Computed values

Formula, System, Method, Result
"monoclinic HfO2 (P21/c) alloyed with Sc and V at 9.38% and 9.38% of the metal sites, respectively", "0 GPa, Hf26Sc3V3O64 quasirandom supercell, single configuration", r2SCAN+rVV10, Bader charge of Sc (average) 2.11 e; Bader charge of Hf (average) 2.72 e; Bader charge of V (average) 2.37 e; Bader charge of O (average) -1.31 e
antipolar orthorhombic (Pbca) Hf0.5Zr0.5O2 with Sc on 12.5% of the cation sites and compensating vacancies on 3.12% of the O sites, "clamped to the polar phase's (111) plane at -2% biaxial strain, in its own lowest orientation, one quasi-random Hf14Zr14Sc4O62 cell", r2SCAN+rVV10, Bader charge of Sc (average) 2.12 e; Bader charge of Hf (average) 2.72 e; Bader charge of Zr (average) 2.68 e; Bader charge of O (average) -1.35 e